Computed values

spline MEAM (force field) run on R8 Si [R-3], -0.5% biaxial strain in the (0001) plane (remark: doubtful: this method may have relaxed the cell to another structure than the given one) finished: E_strain = 1.038 meV/atom, average in-plane stress (tensile positive) = -1.932 GPa
PBEsol run on InGaAlAs3 [Pmm2, no. 25], uniaxial strain ε = +0.75% along [001] finished: harmonic mean of the directional hole effective masses = 0.088 m₀
HSE06 run on Al3NP2 [P3m1, no. 156], constrained to the Ga3NP2 lattice finished: computed Eg = 0.9 eV
PBEsol run on VWS2Se2, 2D slab (remark: doubtful) finished: workfunction = 5.8 eV
PBEsol run on Ga3V3N8 [P-6, no. 174] finished: ΔHf = -0.5 eV/atom
GFN1-xTB (tight binding) run on ZrSSe, 2D slab finished: computed direct band gap = 0.774 eV
r2SCAN+rVV10 run on Al5BN6 [P3m1], at 2.5 GPa finished: harmonic mean of the directional hole effective masses = 0.822 m₀
PBE run on AlB3P4 [P-43m, no. 215], +4.5% strain along the [111] axis, no transverse cell relaxation finished: harmonic mean of the directional hole effective masses = 0.307 m₀
PBE run on isoferroplatinum (FePt3) (remark: not the ground state) finished: net magnetization = 1.0 μ_B/atom [expt.: FePt3 (disordered fcc, Fm-3m): saturation moment per atom 1 μB (disordered by cold working, low temperature)]
PBE run on PbCdGeTe4 [I-4] finished: computed Eg = 0.2 eV
rev-vdW-DF2 run on HfZrO4 [P-4m2] (remark: without LO-TO splitting) finished: highest phonon wavenumber at q = 0 (without LO–TO splitting) = 654 cm-1
PBE run on Nb2CN [P3m1, no. 156] finished: DOS within ~0.2 eV of EF = 0.714 states/eV per atom
LDA run on FeNi3B2 [Fmm2, no. 42], +3% strain along the [010] axis, no transverse cell relaxation (remark: not the ground state) finished: net magnetization = 0.3 μ_B/atom
PBE run on CsAuCuCl3 [Ama2, no. 40] finished: crystal density = 4.329 g/cm³, average nearest-neighbor distance ⟨dNN⟩ = 2.548 Å, cell parameter a = 5.932 Å, unit-cell edge length b = 14.01 Å, c = 9.224 Å, avg. 1NN shell distance (Cl site) = 2.623 Å
rev-vdW-DF2 run on AuBiNF [P3m1, no. 156] finished: electron effective mass = 0.41 m₀
LDA run on ZrSn3S7Se [P3m1, no. 156] (remark: doubtful: the gap is so narrow that the bands may be inverted) finished: harmonic mean of the directional hole effective masses = 0.289 m₀
LDA run on WMo3S6Se2 [Pm, no. 6] finished: computed direct band gap = 1.308 eV
r2SCAN run on Mg7Mn5O12 [P3m1] finished: net magnetization = 0.2 μ_B/atom
PBEsol run on K3NaS2O8 [P-3m1, no. 164], P = 10 GPa finished: computed direct band gap = 6.520 eV
PBEsol run on Ba2TaRuO6 [P4/mmm], -2% uniaxial strain along [100] (remark: doubtful) finished: E_strain = 4.874 meV/atom, uniaxial stress σ (positive in tension) = -5.655 GPa
MACE-MPA-0 (machine-learned potential) run on BiTeI, 2D slab, biaxially strained in plane by -1% finished: E_strain = 1.120 meV/atom, average in-plane stress (tensile positive) = -0.321 N/m
LDA run on TaNbCN [Pmm2, no. 25], constrained to the TaWCN lattice finished: DOS within ~0.2 eV of EF = 0.514 states/eV per atom, mean Fermi speed = 3.860 10⁵ m/s
LDA run on Mg3Cd2O5 [Immm, no. 71], under biaxial strain of +1% in the (001) plane finished: computed direct band gap = 1.740 eV
MACE-MPA-0 (machine-learned potential) run on Ta4NbCr3C4 [Pm] finished: cell volume per atom = 12 Å³ per atom